First-principles data

* Ba2GaGe3Pd4 (P-4m2): r2SCAN real part of the dielectric function at 633 nm -9.6, imaginary dielectric function ε_2(633 nm) 11
* F6MgNiRb2 (P4/mmm): r2SCAN+U distance to the convex hull 1 meV per atom, ρ_calc 4.54 g/cm^3
* Sr4Cu2WMoO12 (P4/m): r2SCAN+U Cu 3d electron count per atom (filled states) 9.1, mean energy of the filled copper 3d states measured from the valence band edge -3.46 eV, W 5d electron count per atom (filled states) 3.0, mean energy of the filled tungsten 5d states measured from the valence band edge -4.59 eV, Mo 4d electron count per atom (filled states) 3.3, mean energy of the filled molybdenum 4d states measured from the valence band edge -4.63 eV
* CsZnMnF6 (Imma): HSE06 calculated E_g 3.58 eV